Simulation summary

S at the [1-10]-tilt Σ3 (111) symmetric grain boundary in bcc W, solute concentration per unit boundary area: 1.44 nm⁻²
functional: DFT (PBEsol)
remark: the same calculation in r2SCAN missed its lab check
impurity segregation energy at its preferred segregation site, relative to its preferred site in bulk tungsten (negative if bound): -2.77 eV